Simulation summary

Al(CH3)F2(ads) on NiAl(100) with Al termination; r2SCAN+rVV10//rev-vdW-DF2 (remark: the same calculation in rev-vdW-DF2 missed its lab check); energy of adsorption (negative = exothermic): -2.89 eV; formation energy referenced to solid Al and gas-phase CH4, HF and H2: -4.92 eV
amorphous In-Ga oxide (In:Ga = 1:1), O atom (bonded to 2 In and 2 Ga at 2.01 to 2.11 Å), defect-free, quenched sample 6; HSE06 on r2SCAN geometries (remark: such values missed their lab check; a learned potential made the glass); ¹⁷O C_Q: 2.35 MHz
gas-phase reaction BBr3 + H2O2 → BBr2OOH + HBr; ωB97X-D3(BJ); length of the newly formed B–O bond in the first product: 1.35 Å; Mayer's bond order for the new boron-oxygen bond in the first-listed product: 1.43; Hirshfeld charge q(B) in the first product: 0.16 e; H-Br distance (new bond, second product): 1.42 Å; MBO(H–Br) for the new bond in the second product: 0.99
rhodium metal (Fm-3m, no. 225), randomly placed Mo atoms on Rh sites, 5.8 per 100 lattice sites; PBEsol; rms displacement u_rms of atoms from their lattice sites: 0.02 Å; largest principal strain against the perfect crystal at equal volume, in any cell, uncertain by up to 2 points: 0.1 %
H-terminated Si(110) (apart from the reaction site), band of the Si-H stretch of SiH bonded to three Si (4 modes per cell) at the reacting site after the step SnCl4(g) → SnCl3* + Cl* (at two bonded surface atoms (bare Si and bare Si)), 1.3 nm² cell; r2SCAN+rVV10 (remark: the product may have lower forms); intensity-weighted ⟨ν̃_harm⟩: 2182 cm⁻¹; Morse-estimated fundamental ν01: 2104 cm⁻¹; ω_harm (D in place of H): 1569 cm⁻¹
clean Mo(110) surface, Br atom (bonded to 3 Mo of the surface) of adsorbed atomic Br, coverage 0.89 per nm²; r2SCAN ΔSCF on r2SCAN+rVV10 geometries (remark: not checked against measurements); ΔBE(Br 3d5/2) vs. Br bonded to H in HBr(g) (adsorbate-free surface work function Φ added): -3.05 eV; Br 3d5/2 BE shift, initial-state part (adsorbate-free surface WF added, reference: Br bonded to H in gas-phase HBr): 0.91 eV; Br 3d5/2 BE shift due to final-state effects, referenced to Br bound to H in HBr vapor (WF of the adsorbate-free surface added to the BE): -3.96 eV
hexagonal La2O3 (P-3m1), Hf on La's site next to Hf on La's site, charge +1, spin 1/2, about C1 symmetry, nucleus: La with 7 O at 2.38 to 2.73 Å, 3.99 Å from the atom with the most spin; HSE06 (remark: this charge is never the stable one; the isotropic part lacks core polarization); smallest-magnitude principal value of the ¹³⁹La hyperfine tensor: 21.9 MHz; principal ¹³⁹La hyperfine coupling of second-largest magnitude: 22.9 MHz; principal ¹³⁹La hyperfine coupling of largest magnitude: 23.8 MHz
the transition state of the gas-phase protolysis WF6 + CH3SH → W(CH3S)F5 + HF, singlet path; ωB97X-D3(BJ); absolute frequency of the imaginary mode: 491 cm⁻¹; Hirshfeld charge of the first reactant fragment: -0.16 e
wurtzite beryllia (P63mc, no. 186), Be-site Ga (Ga_Be), charge -1; r2SCAN; smallest eigenvalue of the on-site force-constant matrix of Ga: 12.4 eV/Å²; middle eigenvalue of the on-site force-constant matrix of Ga: 12.4 eV/Å²; largest eigenvalue of the on-site force-constant matrix of Ga: 14.6 eV/Å²
zincblende gallium(III) arsenide (F-43m, no. 216), complex formed by As-site O and Ga-site Be (O_As–Be_Ga), charge -1, spin 1/2, about Cs symmetry, nucleus: Ga with 4 As at 2.44 to 2.46 Å, 4.06 Å from the atom with the most spin; DD-PBE0 on HSE06 geometries (remark: this charge is never the stable one; the isotropic part lacks core polarization); Fermi contact term for ⁶⁹Ga: 116 MHz; b(⁶⁹Ga) (axial hf term, A∥ = a + 2b): 5.98 MHz
niobium monocarbide (Fm-3m, no. 225), Si diffusing by the vacancy mechanism, on C's site, paired with a vacancy of C; PBEsol on r2SCAN geometries (remark: not checked against measurements; the ideal crystal is unstable in this method); solute–vacancy binding enthalpy at 0 K (positive when the pair is bound): -0.03 eV
dititanium nitride (P42/mnm, no. 136), Ti-site In (In_Ti); optB86b-vdW on r2SCAN geometries (remark: not checked against measurements); solution energy of In relative to bulk In and bulk Ti: 3.93 eV
chlorinated (-111)-oriented slab of monoclinic HfO2 with 9.2 × 10¹⁴ chlorine atoms per cm², reaction Hf(SCH3)2* + Cl* + CH3SH(g) → Hf(SCH3)3* + HCl(g) at a top Hf atom (originally bonded to 4 O and 3 Cl), 1.31 nm² cell; r2SCAN+rVV10 (remark: not checked against measurements; includes the strain of a crowded layer; may include a rearrangement of the surface); ΔE of ligand uptake: 0.36 eV
Ru_Cu at the Al-terminated θ-CuAl2(001)/O-terminated α-quartz SiO2(0001) coincidence interface, substituting for Cu 2.1 Å from the interface plane, one solute atom per 1.08 nm², matched at 3:5 surface cells, rotated by 15°, SiO2 strained by 3.5% and -0.4%; r2SCAN (remark: not checked against measurements; an idealized interface, with no sites tried inside the SiO2; the partner has distorted); ΔE_seg from a substitutional site in bulk CuAl2 (negative = attractive): -0.46 eV
cubic yttria (Ia-3, no. 206), Y-site Sc (Sc_Y), charge 0, on the Y site with 6 O at 2.28 Å; r2SCAN (remark: such values missed their lab check, which had only other elements); Y 3d binding-energy shift from the defect-free crystal in the initial-state approximation (average of 6 atoms 3.5 Å from the defect center): 0.02 eV; Y 3d binding-energy shift from the defect-free crystal in the initial-state approximation (average of 3 atoms 4.0 Å from the defect center): 0.02 eV
solid C6H18Cl2NSbSi2 (SMILES C[Si](C)(C)[N]([Sb]([Cl])[Cl])[Si](C)(C)C), molecular crystal, space group P32, 9 formula units per primitive cell; rev-vdW-DF2; density: 1.702 g/cc; lattice constant a: 23.625 Å; lattice constant c: 6.413 Å
gaseous SiH3Br, name: bromosilane; binary-encounter-Bethe (BEB) theory on G0W0 levels//ωB97X-D3(BJ) (remark: this method missed its lab check); maximum total ionisation cross section by electron impact: 8.77 Å²
gaseous PdF(hfac), name: fluoro(hexafluoroacetylacetonato)palladium; ωB97X-D3(BJ); zero-point energy: 1.921 eV
magnesium-doped Hf0.5Zr0.5O2 in the polar Pca2_1 phase, Mg on 3.12% of cation sites with compensating V_O on 1.56% of O sites, (001) film at +3% biaxial strain, one quasi-random Zr16Hf15MgO63 cell, lowest unconstrained path found for polarization reversal in 32 formula units; r2SCAN+rVV10; VTS per cation: 35.04 Å³; calculated Eg (at the transition state): 4.05 eV
amorphous Ga2O3, Ga atom (bonded to 4 O at 1.80 to 1.86 Å), defect-free, quenched sample 7; r2SCAN (remark: such values missed their lab check; a learned potential made the glass); quadrupole interaction constant C_Q of the ⁷¹Ga nucleus: -17.6 MHz; electric-field-gradient (EFG) asymmetry η: 0.60
fluorinated bixbyite In2O3(111), with 3.4 F per nm², ligand transfer F* + SiCl3(CH3) → Cl* + SiFCl2(CH3), which hands Cl to a top In atom (originally bonded to 3 O and 3 F), 1.78 nm² cell; rev-vdW-DF2//r2SCAN+rVV10 (remark: not checked against measurements; the reagent may bind far more strongly at the surface's O); ΔE_ads before reaction (negative if bound): -0.37 eV
gaseous RuI4, name: ruthenium tetraiodide; G0W0@ωB97X-D3(BJ)//ωB97X-D3(BJ) (remark: not checked against measurements); binding energy of occupied level 7 counted down from the HOMO, degenerate levels counted once: 21.1 eV; binding energy of occupied level 8 counted down from the HOMO, degenerate levels counted once: 21.5 eV
reaction NiCp(NO)* → Ni(cyclo[CCHCHCHCH])(NO)* + H* on Ni/Si-terminated NiSi(111) precovered with 5.2 Cl per nm², 1.16 nm² cell; r2SCAN+rVV10//rev-vdW-DF2 (remark: the same calculation in rev-vdW-DF2 missed its lab check on clean surfaces' barriers; the layer rearranges into a higher form than its reference, and a lower one may exist; the barrier may be too high, as the path starts above the reactants' lowest state; the search may have missed a lower arrangement of the layer); ETS − EIS, with the adsorbed reactant as initial state: 2.58 eV
surface reaction SiClF* → SiCl* + F* over ZrSi2(021), Si-terminated, axes c < a < b; RPBE//rev-vdW-DF2 (remark: not checked against measurements); reaction energy E_rxn, non-interacting separate adsorbates: -0.28 eV
hydroxylated anatase TiO2 (001) facet with 4.7 singly coordinated OH groups per nm², surface O atom (bonded to H and 2 Ti; 1.1 Å below the adsorbate-free surface's top heavy atom) beside the adsorbed product of the step O-H* + TiCl4 → O-TiCl3* + HCl, coverage 0.78 per nm²; r2SCAN ΔSCF on r2SCAN+rVV10 geometries (remark: its lab check passed, but had no case like this; the real surface's full reconstruction is left out; the product may have lower forms); BE(O 1s) relative to E_vac of the surface prior to adsorption (single-line experimental calibration): 536.97 eV; O 1s core-level shift with respect to the substrate line: 1.31 eV; initial-state component of the O 1s binding energy shift with respect to the substrate line: 0.18 eV; O 1s final-state shift vs. the substrate line: 1.13 eV
clean monoclinic ZrO2(-111), ordered monolayer of the thiol C11H22S (R-SH → RS* + H*, R = undec-10-enyl, H* on a surface anion), 2.25 molecules per nm², 1 per cell; rev-vdW-DF2 (remark: not checked against measurements); ΔE_rxn per molecule (vs uncoated surface + gas, negative if favourable): -2.29 eV; reaction energy per unit area relative to the uncoated surface and gas-phase molecules (negative = favorable): -5.2 eV/nm²
Al(111) clean surface, reaction N2H4 → NHNH2* + H* (dissociative adsorption), 1.10 nm² cell; rev-vdW-DF2//r2SCAN+rVV10 (remark: not checked against measurements); adsorption energy of the reactant before it reacts (negative values mean binding): -0.85 eV; overall reaction energy, from the separated reactants to the product: -1.18 eV
α-cristobalite SiO2(101) with 4.9 single silanols per nm², after adding 2.5 HCl per nm², one impact of a neutral 50 eV Ar atom, incident along the normal, aimed at a point 0.1 Å from the highest Si atom, on a line that passes 1.16 Å from H 0.5 Å above the top and 0.81 Å from O 0.1 Å below the top, slab at 0 K, depths below the host's highest atom, negative above it; r2SCAN molecular dynamics (remark: one trajectory, not a mean); E_kin,proj(t = 22.9 fs): 26.76 eV; E_kin,proj(t = 28.7 fs): 20.41 eV; E_kin,proj(t = 75.3 fs): 4.80 eV; E_kin,proj(t = 126.3 fs): 2.36 eV; E_kin,proj(t = 180.5 fs): 2.36 eV; E_kin,proj(t = 254.9 fs): 2.34 eV
non-crystalline Ga-Zn oxide of metal composition Ga:Zn = 5:1, O atom (bonded to 3 Ga at 1.81 to 2.04 Å), defect-free, quenched sample 8; HSE06 on r2SCAN geometries (remark: such values missed their lab check; a learned potential made the glass); ¹⁷O C_Q: 5.62 MHz
the gas-phase abstraction Hf(N(CH3)2)3Cp + H → Hf(CH3NCH2)(N(CH3)2)2Cp + H2; PBE0-D3(BJ)//ωB97X-D3(BJ) (remark: the same calculation in ωB97M-V missed its lab check on transition metals' reaction enthalpies); ΔrH(298 K): -59.3 kJ/mol
amorphous indium gallium zinc oxide with an atomic ratio of In:Ga:Zn = 1:4:1, O atom (bonded to 2 In and 2 Ga; 3.70 Å from the defect) at interstitial H (charge -1; as H on metal; nearest metals Ga at 1.6 Å, Zn at 1.8 Å, Ga at 2.8 Å, Ga at 2.9 Å and Ga at 3.0 Å); HSE06 on r2SCAN geometries (remark: such values missed their lab check; a learned potential made the glass; usually not the lowest form at this charge); ¹⁷O C_Q: -1.80 MHz
Ru(tmm)(CO)3* -> Ru(CO)3* + tmm* on Ru(10-15) with 8.9 O/nm² precoverage, 1.69 nm² cell, tmm: trimethylenemethane; harmonic transition-state theory on rev-vdW-DF2 (remark: this method missed its lab check on clean surfaces' barriers; the layer has a lower arrangement that the search missed; the layer rearranges into a higher form than its reference, and a lower one may exist; the search may have missed a lower arrangement of the layer; may be too fast, as any rise to the separated fragments isn't counted); log10 of the reactive sticking probability at 300 °C, assuming no blocking by the layer: 0.0